crystal & system & functional & result \\
\hline
the third intermediate in the aqueous cleavage of the Si-O bond of Si(OSiH3)F2-OSiH3 (a cluster model of SiO2) by H2PO4⁻ & 3 further explicit waters, etchant at 1 mol/L, associative path; at this point: adduct & ωB97M-V/SMD//B3LYP-D4 & Si-O Wiberg bond order (bond to the leaving group) 0.40; intrinsic atomic orbital charge on the central Si 1.90 e; intrinsic atomic orbital charge on the leaving O -0.84 e \\
the fourth intermediate in the aqueous cleavage of the Si-O bond of SiF3-OSiH3 (a cluster model of SiO2) by water (helped by F⁻) & 3 further explicit waters, etchant at 1 mol/L, associative path; at this point: adduct & ωB97M-V/SMD//B3LYP-D4 & Si-O Wiberg bond order (bond to the leaving group) 0.67; intrinsic atomic orbital charge on the central Si 2.00 e; intrinsic atomic orbital charge on the leaving O -1.02 e \\
the first transition state in the aqueous cleavage of the Si-O bond of Si(CH3)3-OSi(OH)3 (a cluster model of a silylated oxide or low-k film) by H2O2 (keeping its O-O bond) & 3 further explicit waters, etchant at 1 mol/L, associative path; at this point: Si-O forms and 2 H transfers & ωB97M-V/SMD//B3LYP-D4 & Si-O Wiberg bond order (bond to the leaving group) 0.44; intrinsic atomic orbital charge on the central Si 1.50 e; intrinsic atomic orbital charge on the leaving O -1.02 e; Si-O Wiberg bond order (forming bond) 0.38 \\
the second transition state in the aqueous cleavage of the Si-O bond of Si(OSiH3)(OH)2-OH (a cluster model of SiO2) by H3PO4 & 3 further explicit waters, etchant at 1 mol/L, associative path; at this point: Si-O breaks & ωB97M-V/SMD//B3LYP-D4 & Si-O Wiberg bond order (bond to the leaving group) 0.22; intrinsic atomic orbital charge on the central Si 1.90 e; intrinsic atomic orbital charge on the leaving O -0.73 e \\
first transition state in the aqueous cleavage of the Si-O bond of Si(OH)3-OTi(OH)3 (a cluster model of a silicate of Ti) by water & 3 further explicit waters, in pure water, associative path; at this point: Si-O forms and H transfer & ωB97M-V/SMD//B3LYP-D4 & Si-O Wiberg bond order (bond to the leaving group) 0.64; intrinsic atomic orbital charge on the central Si 1.87 e; intrinsic atomic orbital charge on the leaving O -0.82 e; Si-O Wiberg bond order (forming bond) 0.43 \\
third intermediate in the aqueous cleavage of the Si-O bond of Si(OH)3-OSiH3 (a cluster model of SiO2) by water (helped by H3PO4) & 3 further explicit waters, etchant at 1 mol/L, associative path; at this point: adduct & ωB97M-V/SMD//B3LYP-D4 & Si-O Wiberg bond order (bond to the leaving group) 0.34; intrinsic atomic orbital charge on the central Si 1.88 e; intrinsic atomic orbital charge on the leaving O -0.84 e \\
the first intermediate in the aqueous cleavage of the Si-O bond of Si(OSiH3)2F-OSiH3 (a cluster model of SiO2) by F⁻ with NH4⁺ & 3 further explicit waters, etchant at 1 mol/L, its parts already together, associative path; at this point: adduct & ωB97M-V/SMD//B3LYP-D4 & Si-O Wiberg bond order (bond to the leaving group) 0.67; intrinsic atomic orbital charge on the central Si 1.93 e; intrinsic atomic orbital charge on the leaving O -1.00 e \\
third transition state in the aqueous cleavage of the Si-O bond of Si(OSiH3)(OH)2-OSiH3 (a cluster model of SiO2) by water (helped by F⁻) & 3 further explicit waters, etchant at 1 mol/L, associative path; at this point: H transfer & ωB97M-V/SMD//B3LYP-D4 & Si-O Wiberg bond order (bond to the leaving group) 0.42; intrinsic atomic orbital charge on the central Si 1.87 e; intrinsic atomic orbital charge on the leaving O -0.89 e \\